a cubic BeS(110)/rhombohedral GeTe(11-20) junction was studied in r²SCAN+rVV10 with HSE06 band edges, where its barrier height for holes going from the film to the substrate equals -2.21 eV and its barrier height for electrons going from the substrate to the film equals 1.16 eV. Within r²SCAN+rVV10 with HSE06 band edges, a cubic GaN(110)/hexagonal BeO(11-20) junction is found to have a barrier height for holes going from the film to the substrate of 1.95 eV and a barrier height for electrons going from the substrate to the film of -4.64 eV.